Task: estimate the G0W0@r2SCAN result for PbSn2O6 (P42/mnm).
Answer: offset of the lowest direct bandgap above the fundamental bandgap in one-shot GW before excitonic corrections 0.00 eV

Q: What does G0W0@r2SCAN give for c-BP?
A: The offset of the lowest direct bandgap above the fundamental bandgap in one-shot GW before excitonic corrections is 2.37 eV.

Task: estimate the G0W0@r2SCAN result for Ga2Al2Ge9SiO26 (P-1).
Answer: offset of the lowest direct bandgap above the fundamental bandgap in one-shot GW before excitonic corrections 0.02 eV

Q: What does G0W0@r2SCAN give for H8Si9C4O15F6 (P1)?
A: The offset of the lowest direct bandgap above the fundamental bandgap in one-shot GW before excitonic corrections is 0.00 eV.

Q: What does G0W0@r2SCAN give for BaCdSiSe4 (Ama2)?
A: The offset of the lowest direct bandgap above the fundamental bandgap in one-shot GW before excitonic corrections is 0.00 eV.

Task: estimate the G0W0@r2SCAN result for CaMg2Zr3N6 (Fddd).
Answer: offset of the lowest direct bandgap above the fundamental bandgap in one-shot GW before excitonic corrections 0.00 eV

Task: estimate the G0W0@r2SCAN result for Sn2O3 (R-3).
Answer: offset of the lowest direct bandgap above the fundamental bandgap in one-shot GW before excitonic corrections 0.27 eV

Q: What does G0W0@r2SCAN give for Se8O15 (C2)?
A: The offset of the lowest direct bandgap above the fundamental bandgap in one-shot GW before excitonic corrections is 0.00 eV.

Q: What does G0W0@r2SCAN give for perovskite LaScO3?
A: The offset of the lowest direct bandgap above the fundamental bandgap in one-shot GW before excitonic corrections is 0.00 eV.

Task: estimate the G0W0@r2SCAN result for Sc2S3 (Fddd).
Answer: offset of the lowest direct bandgap above the fundamental bandgap in one-shot GW before excitonic corrections 0.03 eV

Task: estimate the G0W0@r2SCAN result for LaW2AsO9 (C2/c).
Answer: offset of the lowest direct bandgap above the fundamental bandgap in one-shot GW before excitonic corrections 0.03 eV

Q: What does G0W0@r2SCAN give for Rb7Ga(BF4)Br7 (R3m)?
A: The offset of the lowest direct bandgap above the fundamental bandgap in one-shot GW before excitonic corrections is 0.00 eV.

Q: What does G0W0@r2SCAN give for zinc-blende BeTe?
A: The offset of the lowest direct bandgap above the fundamental bandgap in one-shot GW before excitonic corrections is 1.84 eV.

Q: What does G0W0@r2SCAN give for AlSi2B4O5N4(OH) (P-1)?
A: The offset of the lowest direct bandgap above the fundamental bandgap in one-shot GW before excitonic corrections is 0.70 eV.

Task: estimate the G0W0@r2SCAN result for MgZnO2 (P4/mmm).
Answer: offset of the lowest direct bandgap above the fundamental bandgap in one-shot GW before excitonic corrections 1.30 eV

Task: estimate the G0W0@r2SCAN result for Pd(SeO3)2 (P21/c).
Answer: offset of the lowest direct bandgap above the fundamental bandgap in one-shot GW before excitonic corrections 0.14 eV

Task: estimate the G0W0@r2SCAN result for Y2O2(CN2) (P-3m1).
Answer: offset of the lowest direct bandgap above the fundamental bandgap in one-shot GW before excitonic corrections 0.03 eV

Q: What does G0W0@r2SCAN give for CaAl2ThO6 (Pmn21)?
A: The offset of the lowest direct bandgap above the fundamental bandgap in one-shot GW before excitonic corrections is 0.05 eV.

Q: What does G0W0@r2SCAN give for orthorhombic Pr2SiO4Te (remark: 4f levels left out)?
A: The offset of the lowest direct bandgap above the fundamental bandgap in one-shot GW before excitonic corrections is 0.00 eV.

Q: What does G0W0@r2SCAN give for PbSn3O8 (Cmmm)?
A: The offset of the lowest direct bandgap above the fundamental bandgap in one-shot GW before excitonic corrections is 0.00 eV.

Task: estimate the G0W0@r2SCAN result for trirutile MgSb2O6.
Answer: offset of the lowest direct bandgap above the fundamental bandgap in one-shot GW before excitonic corrections 0.00 eV

Q: What does G0W0@r2SCAN give for tetragonal scheelite BiVO4 (I41/a)?
A: The offset of the lowest direct bandgap above the fundamental bandgap in one-shot GW before excitonic corrections is 0.06 eV.

Task: estimate the G0W0@r2SCAN result for CaIn2Se4 (R-3m).
Answer: offset of the lowest direct bandgap above the fundamental bandgap in one-shot GW before excitonic corrections 0.00 eV